Simulation summary

According to r2SCAN, As on Si's site next to O on C's site in 4H-SiC (space group P63mc) (4H polytype, charge +1, on the C site with 4 Si at 1.88 to 1.90 Å and the Si site with 4 C at 1.88 to 1.89 Å) (remark: such values missed their lab check) has an initial-state C 1s binding-energy shift from the perfect crystal (mean over 2 atoms 3.1 Å from the defect's centre) of 0.69 eV, an initial-state Si 2p binding-energy shift from the perfect crystal (mean over 2 atoms 3.3 Å from the defect's centre) of 0.40 eV, an initial-state C 1s binding-energy shift from the perfect crystal (mean over 2 atoms 3.5 Å from the defect's centre) of 0.40 eV, an initial-state C 1s binding-energy shift from the perfect crystal (mean over 2 atoms 3.7 Å from the defect's centre) of 0.29 eV and an initial-state Si 2p binding-energy shift from the perfect crystal (mean over 2 atoms 4.2 Å from the defect's centre) of 0.35 eV.

At the r2SCAN level, an interstitial B atom in diamond (C) (q = +1) (remark: such values missed their lab check) shows an initial-state C 1s binding-energy shift from the perfect crystal (one atom 1.3 Å from the defect's centre) of 0.68 eV, an initial-state C 1s binding-energy shift from the perfect crystal (mean over 2 atoms 1.5 Å from the defect's centre) of 0.29 eV, an initial-state C 1s binding-energy shift from the perfect crystal (mean over 4 atoms 2.2 Å from the defect's centre, the lower in value of 2 sorts there) of 0.96 eV, an initial-state C 1s binding-energy shift from the perfect crystal (mean over 2 atoms 2.2 Å from the defect's centre, the higher in value of 2 sorts there) of 1.33 eV, an initial-state C 1s binding-energy shift from the perfect crystal (mean over 2 atoms 2.4 Å from the defect's centre) of 0.81 eV and an initial-state C 1s binding-energy shift from the perfect crystal (mean over 2 atoms 2.6 Å from the defect's centre, the lower in value of 2 sorts there) of 0.94 eV.